Formula & Symmetry & Case & Functional & Remark & Result \\
\hline
PdNi$_{2}$Si$_{2}$ & I4/mmm & - & r²SCAN & - & reflectivity at 589 nm 59.32 %; refractive index n (λ = 589 nm) 2.892; optical extinction coefficient at a wavelength of 589 nm 3.645; refractive index n (λ = 193 nm) 1.681; optical extinction coefficient at a wavelength of 193 nm 1.979 \\
C$_{3}$H$_{20}$N$_{4}$Se$_{10}$ & Fmm2 & lattice fixed to that of C$_{3}$H$_{20}$N$_{4}$S$_{10}$ & DFT-LDA & doubtful & direction-averaged hole mass m$_{h}$ (harmonic mean) 2.891 mₑ \\
Sr$_{5}$Bi$_{2}$OSe & P4/mmm & - & HSE & - & cell parameter a 4.931 Å; length of lattice vector c 11.90 Å; density 5.458 g/cm³; mean NN distance 2.966 Å \\
InGa3Sb3As & R3m & -3% uniaxial strain along [11-20] & HSE & - & calculated direct band gap 0.450 eV \\
BeCu2GeS4 & I-4 & - & HSE & - & calculated direct band gap 2.530 eV; median optical transition energy 7.049 eV \\
Ga$_{3}$AlPAs$_{3}$ & P3m1 & - & GFN1-xTB (tight binding) & - & average volume per atom 23.0 Å3/atom \\
Pb4SSe2Te & P4/mmm & - & MACE-MPA-0 (machine-learned potential) & - & bulk elastic modulus 42 GPa \\
Ti$_{4}$GaC$_{2}$O & P$\bar{6}$m2 & - & SG4 & - & N(E) within ~0.2 eV of E$_{F}$ 0.366 states/eV per atom \\